Q: What does r2SCAN give for tetragonal Co4Ni4Pt (I4/mmm, No. 139)?
A: The formation energy is -0.04 eV/atom.

Q: What does r2SCAN give for orthorhombic Fe14CoGa (Cmmm, No. 65)?
A: The formation energy is -0.06 eV/atom.

Task: estimate the r2SCAN result for orthorhombic Ti3TaN2 (Cmcm, No. 63).
Answer: formation energy -1.33 eV/atom

Task: estimate the r2SCAN+rVV10 result for triclinic TlPbH2Cl8 (P-1, No. 2).
Answer: formation energy -0.82 eV/atom

Q: What does r2SCAN give for orthorhombic NpNF (Pmmn, No. 59)?
A: The formation energy is -2.78 eV/atom.

Q: What does r2SCAN give for RaSr2(PO4)2 (R-3m)?
A: The formation energy is -3.10 eV/atom.

Task: estimate the r2SCAN result for orthorhombic CuHfSnS4 (Imma, No. 74).
Answer: formation energy -0.98 eV/atom

Task: estimate the r2SCAN+U result for orthorhombic CoPO4 (cobalt(III) phosphate) (Pna21, No. 33).
Answer: formation energy -1.89 eV/atom

Task: estimate the r2SCAN+rVV10 result for RbPaSe2S (P4/mmm).
Answer: formation energy -1.66 eV/atom

Q: What does r2SCAN give for ZrFe3Ge2 (P63/mmc)?
A: The formation energy is -0.31 eV/atom.

Task: estimate the r2SCAN+rVV10 result for KGa2UCl8 (P2/m).
Answer: formation energy -1.62 eV/atom

Q: What does r2SCAN+rVV10 give for orthorhombic MgHBr (Pbca, No. 61)?
A: The formation energy is -0.92 eV/atom.

Task: estimate the r2SCAN+rVV10 result for monoclinic LiAg2Br3 (Cc, No. 9).
Answer: formation energy -0.81 eV/atom

Q: What does r2SCAN give for monoclinic Sr2Au2Al3 (C2/m, No. 12)?
A: The formation energy is -0.56 eV/atom.

Task: estimate the r2SCAN result for rhombohedral ZrNb7 (R-3m, No. 166).
Answer: formation energy 0.05 eV/atom

Task: estimate the r2SCAN+rVV10 result for rhombohedral SrZrAs2 (R3m, No. 160).
Answer: formation energy -1.31 eV/atom

Q: What does r2SCAN give for orthorhombic YFe6Ga6 (Immm, No. 71)?
A: The formation energy is -0.28 eV/atom.

Q: What does r2SCAN give for Li4FeN2 (P-1)?
A: The formation energy is -0.39 eV/atom.

Q: What does r2SCAN give for orthorhombic VRhIr2 (Amm2, No. 38)?
A: The formation energy is -0.52 eV/atom.

Q: What does r2SCAN give for monoclinic CaCuN (C2/c, No. 15)?
A: The formation energy is -0.63 eV/atom.

Task: estimate the r2SCAN result for tetragonal YPd7Ge2 (I4/mmm, No. 139).
Answer: formation energy -0.65 eV/atom

Task: estimate the r2SCAN+U result for tetragonal Sr2CrNpO6 (I4/m, No. 87).
Answer: formation energy -3.16 eV/atom

Q: What does r2SCAN+rVV10 give for orthorhombic Sc4HfSb5 (Immm, No. 71)?
A: The formation energy is -1.02 eV/atom.

Task: estimate the r2SCAN+U+rVV10 result for tetragonal Rb2CrCl4 (dirubidium chromium tetrachloride) (I4/mmm, No. 139).
Answer: formation energy -1.90 eV/atom

Q: What does r2SCAN+rVV10 give for orthorhombic HgNp2Cl7 (Cmmm, No. 65)?
A: The formation energy is -1.99 eV/atom.

Task: estimate the r2SCAN result for LaPmO2Cl2 (P4mm).
Answer: formation energy -3.46 eV/atom

Task: estimate the r2SCAN result for V3W3B4 (Amm2).
Answer: formation energy -0.64 eV/atom

Q: What does r2SCAN+U+rVV10 give for monoclinic RbAgMn2Br6 (C2/c, No. 15)?
A: The formation energy is -1.16 eV/atom.

Q: What does r2SCAN give for trigonal Ir2In3 (P-3m1, No. 164)?
A: The formation energy is -0.23 eV/atom.

Q: What does r2SCAN+rVV10 give for K3Pb2PaS6 (C2/m)?
A: The formation energy is -1.43 eV/atom.

Task: estimate the r2SCAN+rVV10 result for rhombohedral Na4Ac3SbS8 (R-3m, No. 166).
Answer: formation energy -1.75 eV/atom

Q: What does r2SCAN give for RbIF8 (P4/nmm)?
A: The formation energy is -1.80 eV/atom.